DFT results

Pt<sub>4</sub>Au<sub>5</sub> intermetallic (I4/mmm) by r2SCAN => crystallographic density D<sub>x</sub> 19.80 g/cm3, energy above the lowest-energy combination of other phases 56 meV atom⁻¹, crystal binding energy relative to isolated atoms 4.37 eV/atom, DOS at E<sub>F</sub> 0.64 per eV per atom
NdBi2TiNbO9 (P21) by r2SCAN (remark: 4f moments left out) => magnetic moment per atom 0.0 μ_B/atom
Hf<sub>15</sub>PtC<sub>8</sub>N<sub>8</sub> (P1), (001) surface by r2SCAN => surface energy per unit area 2.0 J m⁻²
La3Ni2B2N3 (I4/mmm), compare: mixture by BEEF-vdW => formation energy calculated with the BEEF-vdW functional -1.006 eV/atom, BEEF-vdW ensemble standard deviation of the formation energy 0.135 eV/atom, ensemble error estimate for the energy with respect to the mixture of competing phases 14 meV atom⁻¹, fraction of the ensemble in which it is lower in energy than the mixture of competing phases 26 %
KCd<sub>2</sub>Zn<sub>2</sub>P<sub>3</sub> (potassium cadmium zinc phosphide) (R-3m) by r2SCAN => cell volume per atom 22 Å3/atom
Nd2HgO4 (C2/m) by r2SCAN => modulus of elasticity in shear 45 GPa, modulus of elasticity 119 GPa
tetragonal BaTiO<sub>3</sub> by DD-r2SCANH with spin-orbit coupling => computed band-gap energy 3.9 eV [expt.: band gap = 3.3 eV (tetragonal)]
rocksalt YO by r2SCAN => crystallographic density D<sub>x</sub> 6.32 g/cm3, crystal binding energy relative to isolated atoms 6.47 eV/atom, DOS at E<sub>F</sub> 0.391 per eV per atom